Computed values

## IrRh3 (No. 221), Co-for-Rh substitution (Co_Rh), substitution level 1/24
r2SCAN results
energy of substitution: 0.13 eV